ZnInGaO4 in R3m, Sc on In's site, ordered model, neutral, 1e20 defects/cm³, 300 K, relaxation-time approximation by PBEsol (partly with r2SCAN force constants) + T-matrix and Boltzmann transport (remark: the same calculation in r2SCAN missed its lab check; the real, disordered material conducts heat much less well) => phonon frequency (below which 50% of the heat is carried) 1.6 THz, phonon mean free path (below which 50% of the heat is carried) 200 nm
α-cristobalite SiO2(101) with 2.4 OSiMe3 and 2.4 OH per nm², C atom (in a molecule with no bond to the surface; bonded to H and 2 O) of intact adsorbed HCOOH, coverage 0.61 per nm² by HSE06 ΔSCF on r2SCAN+rVV10 geometries (remark: its lab check passed, but had no case like this; one of several forms of this termination; at best metastable, as a reacted form is lower; less sure, as electrons probably drifted into a level that the hole pulls down) => core-level C 1s binding energy (from the vacuum level of the adsorbate-free surface, calibrated to one measured line) 294.62 eV